DFT results

When TaMnIrPt [Pmmm, orthorhombic] is calculated with DFT-r2SCAN, the electrons per atom (filled shells, Pt 5d) is 8.9 and the band centre from the Fermi level (filled shells, Pt 5d) is -4.41 eV.
We ran r2SCAN+rVV10 on C4H14F6N2O6P2U2 [P21/c] and found that its electrons per atom (filled shells, N 2p) is 3.1, its band centre from the valence band top (filled shells, N 2p) is -8.40 eV, its electrons per atom (filled shells, H 1s) is 0.6, its band centre from the valence band top (filled shells, H 1s) is -6.88 eV, its electrons per atom (filled shells, U 6d) is 1.2 and its band centre from the valence band top (filled shells, U 6d) is -6.20 eV.
We ran DFT-r2SCAN on Mg2Zr3PdPt2Al [Amm2] and found that its electrons per atom (filled shells, Al 3p) is 2.5 and its band centre from the Fermi level (filled shells, Al 3p) is -3.03 eV.
When CsFe2P5O16 [Pc, monoclinic] is calculated with r2SCAN+U, the electrons per atom (filled shells, O 2p) is 5.0 and the band centre from the valence band top (filled shells, O 2p) is -3.01 eV.
When YMn6AlGe5 [P-6m2, hexagonal] is calculated with DFT-r2SCAN, the electrons per atom (filled shells, Ge 4s) is 1.4, the band centre from the Fermi level (filled shells, Ge 4s) is -8.86 eV, the electrons per atom (filled shells, Ge 4p) is 3.0 and the band centre from the Fermi level (filled shells, Ge 4p) is -3.38 eV.
When C14H10N2O4PtS4 [P-1] is calculated with r2SCAN+rVV10, the electrons per atom (filled shells, C 2p) is 2.4, the band centre from the valence band top (filled shells, C 2p) is -6.09 eV, the electrons per atom (filled shells, O 2p) is 4.6, the band centre from the valence band top (filled shells, O 2p) is -4.30 eV, the electrons per atom (filled shells, S 3p) is 4.2 and the band centre from the valence band top (filled shells, S 3p) is -2.93 eV.
When Ca3NTe [Pm-3m, cubic] is calculated with DFT-r2SCAN, the electrons per atom (filled shells, N 2p) is 4.9, the band centre from the Fermi level (filled shells, N 2p) is -3.45 eV, the electrons per atom (filled shells, Te 5s) is 1.8, the band centre from the Fermi level (filled shells, Te 5s) is -13.33 eV, the electrons per atom (filled shells, Te 5p) is 5.2 and the band centre from the Fermi level (filled shells, Te 5p) is -5.09 eV.
When MgPt2Ge [Cmcm, orthorhombic] is calculated with DFT-r2SCAN, the electrons per atom (filled shells, Pt 5d) is 9.2, the band centre from the Fermi level (filled shells, Pt 5d) is -3.64 eV, the electrons per atom (filled shells, Ge 4s) is 1.5, the band centre from the Fermi level (filled shells, Ge 4s) is -9.46 eV, the electrons per atom (filled shells, Ge 4p) is 3.0 and the band centre from the Fermi level (filled shells, Ge 4p) is -4.76 eV.